{"formula": "D022-ordered CrNi3", "xc": "DFT (r2SCAN)", "electrons per atom (filled shells, Cr 3d)": 5.1, "band centre from the Fermi level (filled shells, Cr 3d) [eV]": -2.34, "electrons per atom (filled shells, Ni 3d)": 8.8, "band centre from the Fermi level (filled shells, Ni 3d) [eV]": -2.11}
{"formula": "Zn2SiO4", "sg": "I-42m", "expt.": "Zn2SiO4 (R-3): formation enthalpy -1636.7 kJ/mol (298 K)", "xc": "DFT (r2SCAN)", "energy of formation [eV/atom]": -2.2}
{"formula": "Ba3GeAs", "sg": "P21/m", "xc": "r2SCAN+rVV10", "electrons per atom (filled shells, Ba 5p)": 6.0, "band centre from the Fermi level (filled shells, Ba 5p) [eV]": -14.23, "electrons per atom (filled shells, Ge 4s)": 1.7, "band centre from the Fermi level (filled shells, Ge 4s) [eV]": -7.84, "electrons per atom (filled shells, Ge 4p)": 3.6, "band centre from the Fermi level (filled shells, Ge 4p) [eV]": -1.75}
{"formula": "CaLa2MgO", "sg": "P4/mmm", "xc": "r2SCAN+rVV10", "field gradient Vzz (O) [×10²¹ V/m²]": 0.66, "field gradient's asymmetry (O)": 0.00, "quadrupole coupling size (O) [MHz]": 0.411, "highest NQR line (O) [MHz]": 0.123}
{"formula": "MgHf4S8", "sg": "C2/m", "xc": "DFT (r2SCAN)", "width of hyperbolic range [eV]": 1.10, "mean interband ε2 from 800 to 2500 nm": 0.52}
{"formula": "Au4Si", "sg": "I-42m", "xc": "DFT (r2SCAN)", "bulk modulus [GPa]": 123}
{"formula": "ordered Cs0.8Rb0.2I", "sg": "Immm", "xc": "r2SCAN+rVV10", "energy above hull [meV/atom]": 36, "cohesive energy [eV/atom]": 2.87, "density [g/cm³]": 3.78, "formation energy with spin-orbit coupling [eV/atom]": -1.735}
{"formula": "SrLaMnFeO6", "sg": "Cm", "xc": "r2SCAN+U", "gap slope with pressure [meV/GPa]": 19.0, "calculated gap slope with log volume [eV]": -3.51, "log moment slope with log volume": 0.12, "hydrostatic bulk modulus [GPa]": 184}
{"formula": "La2ZnAl7", "sg": "P4mm", "xc": "DFT (r2SCAN)", "interband ε2 (0.5 eV)": 48, "interband ε2 (0.75 eV)": 45, "interband ε2 (1 eV)": 47, "interband ε2 (1.25 eV)": 36, "interband ε2 (1.5 eV)": 28, "interband ε2 (2 eV)": 28}
{"formula": "Mg2PdCu2", "sg": "R-3m", "xc": "DFT (r2SCAN)", "mean Bader charge (Mg) [e]": 1.56, "mean Bader charge (Pd) [e]": -1.70, "mean Bader charge (Cu) [e]": -0.71}
{"formula": "CaBi(AsO4)2", "sg": "I-4", "xc": "DFT (r2SCAN)", "interband ε2 (3 eV)": 1.3, "interband ε2 (5 eV)": 1.8}
{"formula": "Nb2Fe3Co", "sg": "P63/mmc", "xc": "DFT (r2SCAN)", "magnetisation [T]": 1.27, "spin polarisation at Fermi level [%]": 18}